an SnS-type monolayer of GeS, at -2% biaxial strain, in a form with the polar displacement turned along the zigzag axis, on the polar form's lattice by DFT (LDA) (remark: not checked against measurements) -> energy relative to the polar phase 46.89 meV per 4-atom cell
Ir(111)-(2×2)-O (θ = 1/4, fcc sites), surface O atom (bonded to Ir, and to W of the adsorbate; 0.8 Å above the adsorbate-free surface's top heavy atom) beside reacted WCl6 (split into Cl5W (on Ir and O) and Cl (on Ir)), 0.98 nm⁻² coverage by PBEsol ΔSCF on r2SCAN+rVV10 geometries (remark: its lab check passed, but had no case like this; other products may be lower) -> EB(O 1s) (EF = 0, calibrated to one experimental line) 530.85 eV
bare RuAl(110), C atom (in C4H4S; bonded to H and 2 C, and to Al and Ru of the surface) of reacted thiophene (rearranged), coverage 1.00 per nm² by r2SCAN on r2SCAN+rVV10 geometries (remark: other products may be lower) -> ground-state Bader charge of C -0.39 e, atoms-in-molecules (AIM) charge on C with the core vacancy present and its charge counted -1.20 e, screening electrons gained by the adsorbate with the core hole (Bader count, which overstates charge transfer) 0.86
polar orthorhombic (Pca21) ZrO2 with Si on 6.25% of the cation sites and uncompensated vacancies on 1.56% of the O sites, stress-free, one quasi-random Zr30Si2O63 cell, single domain, axis 1 the long one and 3 along the polarization as counted from fluorite by DFT-HSE06 (remark: not checked against measurements) -> e33 -1.49 C/m2, e31 -1.76 C/m2, e32 -1.34 C/m2, e15 -0.28 C/m2, e24 0.62 C/m2
the reaction cyclo[CH2CH2CH2CHCH]* → cyclo[CH2CH2CHCHCH]* + H* on Si-terminated CoSi2(111) by r2SCAN+rVV10//rev-vdW-DF2 (remark: the same calculation in rev-vdW-DF2 missed its lab check) -> forward barrier Ea,fwd, referenced to the adsorbed reactant 0.89 eV, transition-state energy referenced to the vapor-phase reactant -0.18 eV
Ru substituting for one Si atom at a depth of 1.9 Å in Si-terminated NbSi2(10-12) by r2SCAN+rVV10 on rescaled rev-vdW-DF2 geometries (remark: the same calculation in rev-vdW-DF2 missed its lab check on pure metals) -> E_sub (Ru replacing Si, solid Ru and Si as references) 1.40 eV, energy change on moving the impurity to this site from an equivalent site 4.1 Å below the surface -0.56 eV
Si2H6 on α-cristobalite SiO2 (101) with 4.9 CH3 groups bonded to Si per square nanometre, 0.61 intact molecules per nm² by r2SCAN+rVV10 -> adsorption-induced vacuum level shift 0.05 eV
4H-silicon carbide [P6_3mc], Al atom occupying a Si lattice site (Al_Si), 4H, hexagonal silicon site, -1 charge state, defect density 1e20 cm⁻³, electron-phonon scattering neglected, isotropic average by PBEsol (partly with r2SCAN force constants) + T-matrix and Boltzmann transport (remark: the same calculation in r2SCAN missed its lab check on dopants that give free carriers; the defect's scattering is probably a little low) -> lattice thermal conductivity at 300 K with a boundary scattering length of 20 nm 30.0 W/(m·K), lattice thermal conductivity at 300 K with a boundary scattering length of 100 nm 82.1 W/(m·K), lattice thermal conductivity at 300 K with a boundary scattering length of 1000 nm 200 W/(m·K)
Co (cobalt) [P6_3/mmc], free-standing 1.39 nm thick (0001) film, 7 ML thick by RPBE on rescaled PBEsol geometries (remark: this method missed its lab check on elements' work functions) -> workfunction ϕ 4.73 eV
monoclinic ZrO2 [P21/c], Rh on Zr's site, net spin 2 μB at charge +1 and 1 μB at charge 0 by DD-r2SCAN (remark: the host also self-traps holes; such barriers missed their lab check, and real ones can be far lower) -> classical hole capture barrier at charge 0 from the configuration coordinate diagram 0.16 eV, Marcus barrier for valence-band hole capture by the 0 charge state 0.07 eV
second transition state in the aqueous oxidation of the Si-Si bond of Si(SiH3)F2-SiH3 (a cluster model of silicon) by HO2⁻, 3 further explicit waters, etchant at 1 mol/L, multistep oxidation; at this point: Si-O forms and Si-O breaks by B3LYP-D4/C-PCM -> d(Si–Si) for the bond to the leaving group 2.359 Å, magnitude of the imaginary wavenumber 44 cm⁻¹
the reaction Ti(C6H6)* → Ti* + C6H6* on Al-terminated γ-TiAl(110) by harmonic transition-state theory on rev-vdW-DF2 (remark: this method missed its lab check on barriers) -> lg(k_fwd/s⁻¹) at 200 °C -11.6, lg(k_fwd/s⁻¹) at 300 °C -7.1, lg(k_fwd/s⁻¹) at 400 °C -4.0, log10 of the site-normalized backward rate constant in s⁻¹ at unit coverages, 300 °C 8.8